Simulation summary

Crystal; Symmetry; Case; Theory; Remark; Result
Ge4TaZr5; P4/m; -; r2SCAN+SOC; -; N(E) within ~0.4 eV of EF 0.599 states/eV per atom
F6Na2Th; P-31m; neutral interstitial sodium (Na_{i}), 27-atom host supercell; DFT-r2SCAN; -; maximum change in position of a host atom 0.191 angstrom
Bi2CaRh; P4/nmm; -; DFT-r2SCAN; -; "unit-cell parameter a 4.556 angstrom; lattice parameter c 9.897 angstrom; calculated density 9.068 g/cc; average nearest-neighbor distance 2.990 angstrom; separation of the closest pair of atoms 2.725 angstrom"
As4BeGe2Zn; I-4; -; DFT-r2SCAN; -; E_f -0.23 eV per atom
IrRh2W; Amm2; neutral rhodium-on-tungsten antisite defect (Rh_{W}) (site 1 of 2), relative to the pure elements, supercell of 32 atoms; PET-OMAD-S (machine-learned potential); -; ΔEf 1.56 eV
CoIn2; I4/mcm; (101) surface, 10.5 Å slab; DFT-PBEsol; doubtful; N(E) within ~0.2 eV of EF 0.693 states/eV per atom
CaIn4MgNi2; Amm2; -; PET-OMat-S (machine-learned potential); -; lowest q = 0 optical phonon frequency ν_opt (minus sign if imaginary) 62.89 cm-1
VPt4; I4/m; (101) surface, 9.8 Å film; vdW-DF-cx; doubtful: it includes the strain energy of another functional's geometry; E_surf 2.79 J/m2
Ca3Mg2NbO6; C2; -; WC; doubtful: it includes the strain energy of another functional's geometry; E_f -2.63 eV per atom
MgPbSe2; P-1; -; DFT-r2SCAN; -; "unit-cell parameter a 4.109 angstrom; unit cell dimension b 7.123 angstrom; lattice parameter c 7.297 angstrom"
S3SeTe2Zn6; P1; arsenic substituting for sulfur (As_{S}) (site 1 of 3), substituted fraction x = 1/6; DFT-r2SCAN; -; "unit-cell parameter a 3.941 angstrom; unit cell dimension b 7.057 angstrom; lattice parameter c 10.79 angstrom; ⟨d⟩ from the doped site to its 4 NNs 2.386 angstrom; relative change in mean atomic volume 0.681 %"
EuLiPSe4; Ama2; arsenic substituting for phosphorus (As_{P}), dopant: As, 25%; LDA+U; -; "N(E) within ~0.4 eV of EF 0.373 states/eV per atom; DOS spin polarization near EF 91.61 %; total magnetic moment per cell 27.99 Bohr magnetons; maximum local spin moment 6.744 Bohr magnetons"
ZrPd2Cu; Pmmn; (100) surface, 9.1 Å film; DFT-HSE06; doubtful: it includes the strain energy of another functional's geometry; E_surf 1.62 J/m2
half-Heusler RhSbTi; F-43m; -; DFT-PBEsol; -; lowest q = 0 optical phonon frequency ν_opt (minus sign if imaginary) 208.7 cm-1
ordered Hg0.6Zn0.4Te; Cm; -; DFT-HSE06; -; "computed widest band gap in the vicinity of the Fermi level 0.663 eV; computed occupied-unoccupied gap 0.663 eV"
NaAlH4; I41/a; (101) surface, 9.0 Å film; DFT (LDA); -; valence band maximum below the vacuum level 5.73 eV
Ba3Os2P6Rh3Ru; F222; -; BEEF-vdW; doubtful: it includes the strain energy of another functional's geometry; E_f -0.91 eV per atom
Sc4Rh2PtGa; R-3m; Al substituting for Ga, 1 in 4; r2SCAN+SOC; -; N(E) within ~0.4 eV of EF 0.513 states/eV per atom
Hf4NiSi; P4/mcc; -; DFT-HSE06; doubtful: it includes the strain energy of another functional's geometry; E_f -0.50 eV per atom
ordered In0.2Ga0.8P0.2As0.8; Imm2; (100) surface, 8.1 Å slab; DFT-r2SCAN; -; computed energy gap 1.17 eV
In4IrLa; Pmma; (001) surface, 7.4 Å slab; SOGGA; -; vacuum work function 3.43 eV
ordered Na0.5Li0.5Ta0.75Nb0.25Te2; Cm; -; DFT-r2SCAN; -; "mean interatomic distance between niobium and its 6 nearest neighbouring atoms 2.817 angstrom; mean interatomic distance between tantalum and its 6 nearest neighbouring atoms 2.810 angstrom"
TiBi2; I4/mcm; (101) surface, 8.9 Å film; DFT-PBEsol; -; computed energy gap 0.00 eV
Ir; P63/mmc; (0001) surface, 4.4 Å slab; DFT-HSE06; doubtful: it includes the strain energy of another functional's geometry; E_surf 2.61 J/m2